* OsSi2 (space group Cmce, #64): r2SCAN meta-GGA volume 14.1 Å³ per atom
* GaAl5O9 (space group C2/m): r2SCAN meta-GGA density 4.03 g/cm³, energy above competing phases 25 meV/atom, cohesive energy 6.17 eV/atom
* Ni3Ti2Si (space group P6_3/mmc, #194): r2SCAN meta-GGA net moment 0.27 μB per atom
* SnPtCoMn (space group F-43m, #216): r2SCAN meta-GGA volume 15.3 Å³ per atom
* AuOs7Hf8 (space group Pm-3m, #221), NM calculation: r2SCAN meta-GGA energy of formation -0.69 eV per atom
* Ti9GeAs8 (space group P-6m2): HSE06 hybrid DFT calculated band gap 0.00 eV
* foordite Nb2SnO6: r2SCAN+rVV10 energy of formation -2.64 eV per atom
* Mg2TeSe (space group Pmmn, #59): HSE06 hybrid DFT calculated band gap 1.88 eV
* Ta2SnO6 (space group P-1, #2): r2SCAN, for its lowest face surface energy 0.00 J/m², ionisation energy of the face 6.04 eV
* Co3Sn7 (space group Im-3m), (111) surface, no spin: r2SCAN meta-GGA work function 4.24 eV
* Cs4MgI6 (space group R-3c): r2SCAN meta-GGA bulk modulus 10 GPa
* Cu47PdGe6 (space group P1, #1): r2SCAN meta-GGA shear modulus 45 GPa, Young's modulus 123 GPa
* RhIn19Bi12O48 (space group R-3, #148): r2SCANh net moment 0.00 μB per atom
* SbSeCl (space group P3m1, #156): r2SCAN+D4 calculated band gap 1.18 eV
* Sr2ZrSiO6 (space group Fm-3m): r2SCAN meta-GGA net moment 0.00 μB per atom
* In8Cu4Rh3Li(110) surface (space group Pm-3m, #221): RPBE adsorption energy of O by RPBE 0.09 eV, adsorption energy of CO by RPBE -1.22 eV, adsorption energy of O less that of CO by RPBE 1.31 eV
* GaCu16Y7O32 (space group P2, #3): HSE06 hybrid DFT energy of formation -1.61 eV per atom
* VCuO3 (space group R3c, #161), ion: O, by: vacancy, directions: 3: a learned potential (on structures that it relaxed and DFT didn't) migration barrier for O by vacancies in all three directions, by a learned potential 0.32 eV
* TiGd3O6 (space group Ia-3, #206): r2SCAN meta-GGA (remark: the magnetic order is undecided) net moment 0.60 μB per atom
* AgLa6Sb5 (space group C2/m, #12), compare: mixture: RPBE against the same mixture relaxed again energy in RPBE above the mixture of its competing phases 28 meV per atom
* NaKGe2O5(001) surface (space group P2_1/c, #14): r2SCAN meta-GGA ionization potential 4.77 eV
* HgY2Se2S2 (space group P-3m1, #164): HSE06 hybrid DFT calculated least direct gap 2.96 eV, calculated band gap with spin-orbit coupling 2.66 eV
* Al7BeAg15EuB8O32 (space group P1, #1): r2SCAN meta-GGA bulk modulus 155 GPa
* PtIrGe2(011) surface (space group P2_1/m, #11), slab: large: r2SCAN meta-GGA adsorption energy of H by r2SCAN -0.40 eV, adsorption energy of S by r2SCAN -0.75 eV, adsorption energy of H less that of S by r2SCAN 0.35 eV
* Al4Ag3Ta4C2 (space group P-3m1, #164): r2SCAN, quasi-harmonic to first order mean linear thermal expansion at 300 K by r2SCAN 10.1 10⁻⁶/K, mean linear thermal expansion from 300 to 1000 K by r2SCAN 10.9 10⁻⁶/K, mean Grüneisen parameter at 300 K by r2SCAN 1.91, thermal pressure coefficient at 300 K by r2SCAN 4.49 MPa/K, thermal expansion along a at 300 K by r2SCAN 9.7 10⁻⁶/K, thermal expansion along b at 300 K by r2SCAN 9.7 10⁻⁶/K
* SnSr (space group Cmcm, #63): r2SCAN meta-GGA bulk modulus 36 GPa
* La12Nb4O27Se (space group P1): r2SCAN meta-GGA energy of formation -3.49 eV per atom
* CdPt (space group P2_13, #198): r2SCAN meta-GGA net moment 0.00 μB per atom
* Bi4RhNi(110) surface (space group P2/m, #10), NM calculation: r2SCAN+rVV10 surface energy 0.80 J/m²
* GaTaNa10P6 (space group Cm, #8): r2SCAN meta-GGA calculated least direct gap 1.62 eV
* NiO2 (space group Pnnm, #58): r2SCAN meta-GGA energy of formation -0.79 eV per atom
* Pt2AuSe6 (space group C2/m): r2SCAN meta-GGA energy of formation -0.26 eV per atom